Computed values

At the r2SCAN level, $\mathrm{S_{N}}$ (next to 2 Ru) in La$_2$RuN$_3$ (space group Immm, No. 71) (1 out of 15) shows a D(E) averaged from about 0.4 eV below to about 0.4 eV above E$_F$ of 0.608 states/eV per atom.

According to r2SCAN, the (100) surface of Mn2Ga5 (space group P4/mbm) (13.0 Å film) has a vacuum work function of 4.22 eV.

At the PET-OMat-S (machine-learned potential) level, BaCaZnBi$_2$ (space group Cmc2$_1$, No. 36) shows a minimum optical phonon frequency ω$_{min}$ at the Γ point (imaginary modes negative) of 40.04 cm⁻¹.

At the optPBE-vdW level, LaCu$_7$O$_{12}$ (space group Im$\bar{3}$, No. 204) shows a D(E) averaged from about 0.4 eV below to about 0.4 eV above E$_F$ of 0.454 states/eV per atom.

At the HSE06 level, $\mathrm{Cu_{Pd}}$ in FePd$_2$Ni$_7$ (space group P2/m, No. 10) (1 out of 6) (remark: doubtful: the cells may be in different spin or electronic states, so their differences needn't come from the stated change) shows a net magnetic moment of the simulation cell (spin only) of 29.71 μ_B.

At the vdW-DF2 level, the (11-20) surface of ZrCuSn (space group P-6m2) (8.8 Å film) shows a vacuum work function of 4.04 eV.

At the MS1 level, the CsO$_3$Br (11$\bar{2}$0) surface (space group R3m, No. 160) (t$_{film}$ = 16.1 Å) shows an E$_{vac}$ − E$_{VBM}$ of 6.58 eV.

At the PBEsol level, $\mathrm{Gd_{Ta}}$ in double perovskite Sr$_2$AlTaO$_6$ (space group Fm$\bar{3}$m, No. 225) (1 out of 4) shows an energy of substitution of 5.28 eV.

At the r2SCAN level, Pb substituting for Na (site 1 of 2) in KNa2LaCl6 (space group R3) (1 in 6) shows a unit cell dimension a of 7.438 Å, a lattice parameter c of 18.85 Å, a mean dopant-site bond length (CN = 6) of 3.400 Å and a change in cell volume per atom of 2.397 %.

According to r2SCAN, a neutral H vacancy (6-fold site) in Cs3PdH5 (space group P4/mbm) (36-atom cell, from the pure elements) has a formation energy of 1.00 eV.

According to HSE03, the (010) surface of Ga4BNP4 (space group Cm) (7.2 Å film) has an E$_{vac}$ − E$_{VBM}$ of 5.55 eV.

According to PBEsol, neutral $\mathrm{O_{i}}$ in RuRh$_3$Al$_4$ (space group Pmmm, No. 47) (supercell of 32 atoms) has a D(E) averaged from about 0.4 eV below to about 0.4 eV above E$_F$ of 0.268 states/eV per atom.

At the PBEsol level, the Ni$_3$CuAl$_2$ (100) surface (space group Cmmm, No. 65) (t$_{film}$ = 5.2 Å) shows a theoretical E$_{gap}$ of 0.00 eV.

According to HSE06, Sc$_3$NiAl$_5$ (space group P31m, No. 157) has a D(E) averaged from about 0.4 eV below to about 0.4 eV above E$_F$ of 0.256 states/eV per atom.

At the HSE06 level, Nb$_7$B$_6$S (space group C2, No. 5) (middle pair) (remark: doubtful: it includes the strain energy of another functional's geometry) shows a binding energy E$_b$ of the defect pair (negative for attraction) of 0.361 eV.

At the CHGNet 0.3.0 (machine-learned potential) level, Ag$_3$CdBi$_8$S$_{15}$ (space group P1, No. 1) (middle pair) shows a binding energy E$_b$ of the defect pair (negative for attraction) of 0.045 eV.

At the r²SCAN+D3(BJ) level, Al$_2$S$_2$Se (space group C2/m, No. 12) shows a mean nearest-neighbour (NN) distance of selenium for a coordination number of 4 of 2.598 Å.

According to SG4, BeCd$_3$SeTe$_3$ (space group Cm, No. 8) has a theoretical E$_{gap}$ of 0.85 eV.

At the SOGGA level, Rb2K2Cd2SnSi (space group Amm2) shows a volume per atom of 35.7 A^3/atom.

According to PBEsol, a (010)-oriented film of Ru$_2$CuAl$_3$ (≈12-Å-thick layer, film plane {110} in the underlying cubic frame, outermost Ru exchanged for Ir) has a mean NN distance of 2.531 Å, a thickness t measured between outermost atomic centres of 10.92 Å and a substituent–host NN distance in the slab of 2.486 Å.

According to HSE12s, the RhPt$_8$Pd$_2$ (100) surface (space group C2/m, No. 12) (t$_{film}$ = 13.6 Å) has a vacuum work function of 5.08 eV.

According to PBEsol, neutral $\mathrm{V_{Cu}}$ (site 2 of 2) in ScCu$_4$In$_3$O$_8$ (space group P2/m, No. 10) (supercell of 32 atoms) has a net magnetic moment of the simulation cell (spin only) of 1 μ_B and a highest spin moment of any atom of 0.125 μ_B.

At the MS1 level, $\mathrm{Te_{Se}}$ (site 1 of 6) in a sheet of WMo$_4$S$_4$Se$_6$ (1 out of 12) (remark: doubtful) shows an electron affinity of 4.01 eV.

At the r²SCAN+D3(BJ)-ATM+SOC level, $\mathrm{Bi_{Mg}}$ in MgCdZn$_2$O$_4$ (space group P$\bar{4}$2m, No. 111) (1 out of 4) shows an energy of substitution of 5.39 eV.